Computed values

crystal & functional & remark & result \\
\hline
SiHCl$_3$ on a C54 TiSi$_2$(131) surface terminated by both Si and Ti atoms (indexed with a < b < c) & rev-vdW-DF2 & - & change in zero-point energy upon adsorption 0 eV; Bader charge on the adsorbate (net) -0.12 e; ΔΦ upon adsorption (1 adsorbate per 1.11 nm²) -0.40 eV; highest unscaled harmonic adsorbate frequency ω$_{max}$ 2130 cm-1 \\
AlHBr$_2$ on Mo(110) & rev-vdW-DF2 & some starts fell apart, so it may be short-lived & change in zero-point energy upon adsorption 0.02 eV; Bader charge on the adsorbate (net) -0.32 e; ΔΦ upon adsorption (1 adsorbate per 1.12 nm²) -0.02 eV; highest unscaled harmonic adsorbate frequency ω$_{max}$ 1431 cm-1 \\
CH$_3$CHNCH$_3$ on Ru(10$\bar{1}$1) & rev-vdW-DF2 & - & change in zero-point energy upon adsorption -0.02 eV; Bader charge on the adsorbate (net) -0.47 e; ΔΦ upon adsorption (1 adsorbate per 0.93 nm²) -1.05 eV; highest unscaled harmonic adsorbate frequency ω$_{max}$ 3041 cm-1 \\